Calculated properties

Q: What does MACE-MPA-0 (machine-learned potential) give for tetragonal AgCuCdSnS4 in I-4?
A: The VRH shear modulus G is 17.08 GPa, the E_Hill is 46.23 GPa, the C11 is 63.30 GPa, the C12 is 43.70 GPa, the C13 is 47.87 GPa and the C33 is 70.16 GPa.

Task: estimate the PET-OMat-S (machine-learned potential) result for cubic Ti6NiPt in F4132 (2 + 2 superlattice).
Answer: VRH shear modulus G 51.45 GPa, E_Hill 137.4 GPa, Poisson's ratio (Voigt–Reuss–Hill average) 0.336, longitudinal sound velocity vl (polycrystalline) 5.364 km s⁻¹, transverse elastic wave velocity in the polycrystal 2.669 km s⁻¹ and θD from elastic constants 357.3 K

Q: What does PET-OMat-S (machine-learned potential) give for TiVN2 in P-3m1 (3 + 3 superlattice)?
A: The VRH shear modulus G is 154.4 GPa, the E_Hill is 390.1 GPa, the Poisson's ratio (Voigt–Reuss–Hill average) is 0.264, the longitudinal sound velocity vl (polycrystalline) is 9.165 km s⁻¹, the transverse elastic wave velocity in the polycrystal is 5.193 km s⁻¹ and the θD from elastic constants is 820.6 K.

Q: What does PBEsol give for trigonal AlGaN2 in P3m1 (1 + 1 superlattice)?
A: The VRH shear modulus G is 112.9 GPa, the E_Hill is 284.3 GPa, the Poisson's ratio (Voigt–Reuss–Hill average) is 0.258, the Vickers hardness HV from an empirical formula is 17.05 GPa, the longitudinal sound velocity vl (polycrystalline) is 8.552 km s⁻¹ and the transverse elastic wave velocity in the polycrystal is 4.881 km s⁻¹.

Task: estimate the PET-OMat-S (machine-learned potential) result for orthorhombic Ce2NiZn3 in Pmm2.
Answer: VRH shear modulus G 23.95 GPa, E_Hill 63.12 GPa, largest normal-mode wavenumber at the simulation cell's Brillouin-zone center 197.5 cm-1, Poisson's ratio (Voigt–Reuss–Hill average) 0.318, longitudinal sound velocity vl (polycrystalline) 3.465 km s⁻¹ and transverse elastic wave velocity in the polycrystal 1.791 km s⁻¹

Q: What does PET-OMAD-S (machine-learned potential) give for tetragonal ZrCuGeP in P4/nmm?
A: The VRH shear modulus G is 79.91 GPa, the E_Hill is 199.5 GPa, the C11 is 238.4 GPa, the C12 is 98.99 GPa, the C13 is 80.17 GPa and the C33 is 200.8 GPa.

Q: What does SevenNet-0 (machine-learned potential) give for rhombohedral V3Cr3Au2 in R32 (1 + 1 superlattice)?
A: The VRH shear modulus G is 42.08 GPa, the E_Hill is 117.2 GPa, the largest normal-mode wavenumber at the simulation cell's Brillouin-zone center is 213.4 cm-1, the Poisson's ratio (Voigt–Reuss–Hill average) is 0.393, the longitudinal sound velocity vl (polycrystalline) is 4.789 km s⁻¹ and the transverse elastic wave velocity in the polycrystal is 2.010 km s⁻¹.

Task: estimate the PET-MAD-S 1.6+D3(BJ) (machine-learned potential) result for Cs2PtH2 in I4/mmm.
Answer: VRH shear modulus G 8.39 GPa, E_Hill 21.68 GPa, C11 32.74 GPa, C12 12.56 GPa, C13 4.72 GPa and C33 47.99 GPa